{"formula": "tetragonal MnCu4Zn5", "sg": "P4/mmm, no. 123", "xc": "DFT-PBEsol", "mean density of states in a window of roughly ±0.2 eV centred on EF [states/eV per atom]": 0.344, "spin polarization near the Fermi level [%]": -11.54, "largest atomic spin magnetic moment [μ_B]": 2.652, "MAE (positive for easy axis) [meV per atom]": 0.038, "uniaxial magnetocrystalline anisotropy constant Ku (positive for easy axis) [MJ/m³]": 0.489, "orbital moment of the most magnetic element [μ_B]": 0.012}
{"formula": "trigonal HfNb3C2P2", "sg": "P3m1, no. 156", "case": "on the lattice of TiNb3C2P2", "xc": "DFT-r2SCAN", "mean density of states in a window of roughly ±0.2 eV centred on EF [states/eV per atom]": 0.233}
{"formula": "La2NP", "sg": "P4/nmm", "xc": "DFT-PBEsol", "mean density of states in a window of roughly ±0.2 eV centred on EF [states/eV per atom]": 0.164}
{"formula": "FeSiO3", "sg": "Pmma", "xc": "vdW-DF-C09", "mean density of states in a window of roughly ±0.2 eV centred on EF [states/eV per atom]": 0.445, "spin polarization near the Fermi level [%]": -95.33, "largest atomic spin magnetic moment [μ_B]": 3.591}
{"formula": "Fe6SiGe", "sg": "P4/mmm", "case": "spins alternating (100) planes", "xc": "rMGGAC", "mean density of states in a window of roughly ±0.2 eV centred on EF [states/eV per atom]": 0.731, "spin polarization near the Fermi level [%]": 3.45, "largest atomic spin magnetic moment [μ_B]": 2.869}
{"formula": "trigonal Pu2O2Te", "sg": "P-3m1, no. 164", "xc": "TASK", "remark": "doubtful", "mean density of states in a window of roughly ±0.2 eV centred on EF [states/eV per atom]": 1.378, "spin polarization near the Fermi level [%]": 100}
{"formula": "tetragonal Y2W", "sg": "I4/mmm, no. 139", "xc": "r²SCAN+SOC", "mean density of states in a window of roughly ±0.2 eV centred on EF [states/eV per atom]": 1.336, "average vF [10⁵ m/s]": 3.158}
{"formula": "tetragonal LaAuAg", "sg": "I4mm, no. 107", "case": "on the lattice of HfAuAg", "xc": "DFT-r2SCAN", "mean density of states in a window of roughly ±0.2 eV centred on EF [states/eV per atom]": 0.380, "average vF [10⁵ m/s]": 7.318}
{"formula": "TiPd4Ge3", "sg": "I4/mmm", "xc": "BEEF-vdW", "mean density of states in a window of roughly ±0.2 eV centred on EF [states/eV per atom]": 0.459}
{"formula": "rhombohedral HfZrMoSe6", "sg": "R3, no. 146", "xc": "rev-vdW-DF2", "mean density of states in a window of roughly ±0.2 eV centred on EF [states/eV per atom]": 0.510, "spin polarization near the Fermi level [%]": 17.75, "largest atomic spin magnetic moment [μ_B]": 1.069}
{"formula": "monoclinic SrNiCuAu", "sg": "Pm, no. 6", "xc": "HLE17", "mean density of states in a window of roughly ±0.2 eV centred on EF [states/eV per atom]": 0.417}
{"formula": "rhombohedral Nb2Co3Cu", "sg": "R-3m, no. 166", "case": "-2% biaxial strain in the (10-10) plane", "xc": "revTPSS", "mean density of states in a window of roughly ±0.2 eV centred on EF [states/eV per atom]": 1.273}